Simulation summary

Si(100)-(2×1):H,OH with one of each on every dimer and all OH along the same edge of the row, Si atom (in C4H12NSi; bonded to 2 H and N, and to O of the surface) of the adsorbed product of the step O-H* + SiH2(NEt2)2 → O-SiH2(NEt2)* + HNEt2, adsorption density 0.85 nm⁻²; r2SCAN ΔSCF on r2SCAN+rVV10 geometries (remark: its lab check passed, but had no case like this; the surface is metastable, as it has a lower form; the product may have lower forms); core-level Si 2p3/2 binding energy (from the vacuum level of the adsorbate-free surface, calibrated to one measured line) 106.11 eV; core-level Si 2p3/2 binding-energy shift (relative to the substrate's own line) 2.54 eV; initial-state part of the Si 2p3/2 shift (relative to the substrate's own line) 0.76 eV; final-state (screening) part of the Si 2p3/2 shift (relative to the substrate's own line) 1.78 eV
amorphous SiO2 surface with OH at an areal density of 4.1 nm⁻², surface Si atom (bonded to 3 O, and to N of the adsorbate; 1.7 Å below the adsorbate-free surface's top heavy atom) beside adsorbed atomic N, adsorption density 0.69 nm⁻²; r2SCAN ΔSCF on r2SCAN+rVV10 geometries (remark: its lab check passed, but had no case like this; one small patch, and a learned potential made the glass; the surface is metastable, as it has a lower form; a bond of the surface opens); core-level Si 2p3/2 binding energy (from the vacuum level of the adsorbate-free surface, calibrated to one measured line) 108.58 eV; core-level Si 2p3/2 binding-energy shift (relative to the substrate's own line) -0.28 eV; initial-state part of the Si 2p3/2 shift (relative to the substrate's own line) -0.31 eV; final-state (screening) part of the Si 2p3/2 shift (relative to the substrate's own line) 0.03 eV
beta-Si3N4 (0001) (clean surface), surface Si atom (bonded to H and 3 N; 0.3 Å below the adsorbate-free surface's top heavy atom) beside reacted SiH2(NEt2)2 (split into C8H21N2Si (on N and Si) and H (on Si)), adsorption density 0.67 nm⁻²; r2SCAN ΔSCF on r2SCAN+rVV10 geometries (remark: its lab check passed, but had no case like this; the surface is metastable, as it has a lower form; other products may be lower); core-level Si 2p3/2 binding energy (from the vacuum level of the adsorbate-free surface, calibrated to one measured line) 106.98 eV; core-level Si 2p3/2 binding-energy shift (relative to the substrate's own line) 0.17 eV; initial-state part of the Si 2p3/2 shift (relative to the substrate's own line) 0.14 eV; final-state (screening) part of the Si 2p3/2 shift (relative to the substrate's own line) 0.03 eV
pristine palladium (111) substrate, Si atom (in Cl3Si; bonded to 3 Cl, and to 3 Pd of the surface) of reacted Si2Cl6 (split into Cl3Si (on Pd), 2 × Cl (on Pd) and ClSi (on Pd)), adsorption density 0.95 nm⁻²; RPBE ΔSCF on r2SCAN+rVV10 geometries (remark: its lab check passed, but had no case like this; other products may be lower); core-level Si 2p3/2 binding energy (from the Fermi level, calibrated to one measured line) 101.05 eV